Relaxed structures from a DFT study of the aqueous cleavage of the Ge-O bond of Ge(OH)3-OSiH3 (a cluster model of SiGe's oxide) by water; 6 further explicit waters

They can include metastable forms and fragments. Learned potentials proposed many of the starting structures.

The reactants' complex (1 Ge, 20 H, 11 O and 1 Si atoms, singlet), relaxed in B3LYP-D4 in a continuum of water:
33
pbc="F F F"
O 0.995 -0.076 0.792
Ge -0.079 1.182 0.15
O -1.075 0.602 -1.193
O -1.088 1.855 1.423
O 0.942 2.528 -0.419
Si 1.168 4.106 0.047
O 2.384 1.515 -2.645
O 0.565 -0.567 -2.945
O -0.876 -3.251 0.55
O 1.238 -2.232 -0.831
O -0.229 -1.67 2.696
O -2.832 -1.353 -0.171
O -2.586 -0.187 2.35
H 1.159 -0.821 0.152
H -0.518 0.165 -1.905
H -1.688 1.156 1.813
H 2.205 4.663 -0.849
H 1.625 4.169 1.456
H -0.092 4.873 -0.096
H 2.036 -2.778 -0.762
H -2.221 -2.1 0.014
H 0.873 -1.251 -2.31
H 1.266 0.126 -2.927
H -0.656 -2.856 1.429
H -1.036 -4.193 0.709
H 0.51 -2.747 -0.4
H 1.928 1.958 -1.898
H 0.321 -1.9 3.46
H 0.31 -1.059 2.139
H 2.355 2.157 -3.37
H -2.264 -0.684 -0.613
H -1.835 -0.73 2.672
H -2.803 -0.601 1.48

The products' complex (1 Ge, 20 H, 11 O and 1 Si atoms, singlet), relaxed in B3LYP-D4 in a continuum of water:
33
pbc="F F F"
O 3.281 0.467 0.76
Ge 1.572 0.452 0.347
O 0.664 -0.437 1.603
O 1.115 2.161 0.286
O -1.988 -0.076 1.037
Si -3.318 -0.483 1.946
O 1.077 1.403 -3.347
O -1.222 -1.131 -1.493
O -1.576 1.33 -2.776
O 1.35 -0.356 -1.227
O 4.127 -2.081 1.114
O 1.649 -2.989 1.866
O -1.587 2.212 -0.229
H 3.642 -0.452 0.891
H -0.313 -0.369 1.458
H 0.149 2.27 0.102
H -3.09 -1.87 2.406
H -4.553 -0.412 1.126
H -3.457 0.426 3.111
H 1.296 0.802 -2.595
H 1.492 2.249 -3.12
H -1.554 -0.916 -0.596
H -1.49 -0.355 -2.033
H -0.64 1.445 -3.089
H -2.148 1.628 -3.499
H -1.924 0.833 0.62
H 0.422 -0.715 -1.322
H 3.283 -2.487 1.438
H 4.75 -2.168 1.852
H 1.21 -2.104 1.832
H 1.584 -3.269 2.791
H -2.13 2.998 -0.067
H -1.677 1.995 -1.194

An intermediate (1 Ge, 20 H, 11 O and 1 Si atoms, singlet), relaxed in B3LYP-D4 in a continuum of water:
33
pbc="F F F"
O -2.924 -0.171 1.677
Ge -1.783 -0.383 0.312
O -2.322 -0.002 -1.364
O -0.04 -0.629 0.662
O -2.118 -2.163 0.11
Si -1.416 -3.517 0.7
O 0.4 2.361 -1.381
O 1.807 1.457 0.834
O 1.569 -1.554 -1.316
O -1.457 1.735 0.473
O 3.724 -0.27 -0.159
O -0.049 2.236 2.696
O 0.048 0.158 -2.931
H -3.018 0.76 1.934
H -2.535 0.939 -1.467
H 0.501 0.186 0.795
H -2.364 -4.646 0.513
H -1.103 -3.396 2.149
H -0.156 -3.844 -0.019
H 0.419 3.183 -1.893
H 0.331 1.616 -2.039
H 2.567 0.891 0.558
H 1.479 1.88 0.01
H 1.522 -2.515 -1.431
H 0.938 -1.343 -0.58
H -1.025 1.987 1.339
H -0.828 2.054 -0.232
H 3.049 -0.842 -0.598
H 4.149 -0.841 0.499
H 0.049 3.166 2.949
H 0.776 2.008 2.211
H 0.638 -0.497 -2.494
H -0.827 -0.006 -2.516

An intermediate (1 Ge, 20 H, 11 O and 1 Si atoms, singlet), relaxed in B3LYP-D4 in a continuum of water:
33
pbc="F F F"
O -3.007 -1.138 1.203
Ge -1.49 -0.591 0.386
O -1.572 0.008 -1.329
O 0.063 -0.675 1.339
O -1.168 -2.347 -0.251
Si -1.982 -3.757 -0.109
O -0.381 3.064 -0.131
O 1.23 -2.328 -1.697
O 2.285 0.823 1.271
O -1.71 1.223 0.927
O 2.504 0.211 -1.384
O 0.356 1.727 -2.176
O 1.686 3.449 1.376
H -3.467 -0.387 1.61
H -1.542 -0.765 -1.916
H 0.415 -1.577 1.267
H -1.219 -4.799 -0.846
H -3.347 -3.684 -0.697
H -2.112 -4.196 1.306
H 0.412 3.269 0.477
H -0.006 2.616 -0.982
H 0.394 -2.312 -1.18
H 1.642 -1.45 -1.559
H 2.904 0.431 1.905
H 1.44 0.301 1.356
H -1.636 1.311 1.89
H -0.943 2.3 0.335
H 3.397 0.303 -1.75
H 2.577 0.435 -0.424
H -0.347 1.059 -1.977
H 1.196 1.251 -1.967
H 1.455 3.725 2.277
H 1.973 2.501 1.451

An intermediate (1 Ge, 20 H, 11 O and 1 Si atoms, singlet), relaxed in B3LYP-D4 in a continuum of water:
33
pbc="F F F"
O -2.238 -0.97 2.41
Ge -1.141 -0.092 1.292
O -1.852 0.544 -0.239
O 0.628 -0.335 1.526
O -1.115 -1.9 0.289
Si -2.148 -3.206 0.486
O -0.248 3.552 0.414
O 0.455 -1.916 -1.638
O 2.74 0.869 0.208
O -1.147 1.578 2.086
O 3.027 -1.649 -0.802
O 1.335 2.51 -1.537
O -0.324 0.509 -2.537
H -2.611 -0.363 3.069
H -2.062 1.487 -0.135
H 0.891 -1.244 1.311
H -1.905 -3.865 1.786
H -1.825 -4.141 -0.618
H -3.555 -2.767 0.377
H 0.2 4.224 0.948
H 1.724 3.227 -2.06
H -0.427 -1.923 -0.532
H 1.401 -1.861 -1.339
H 2.348 1.471 -0.465
H 1.966 0.565 0.734
H -0.676 1.577 2.933
H -0.534 2.855 1.059
H 3.022 -0.705 -0.495
H 3.668 -1.682 -1.527
H 0.32 1.217 -2.309
H 0.764 2.949 -0.852
H 0.266 -1.039 -2.068
H -0.946 0.524 -1.773
